DFT results

## (331) cubic LiY₂Os surface (Fm3̄m)
r2SCAN+rVV10 results
work function: 2.92 eV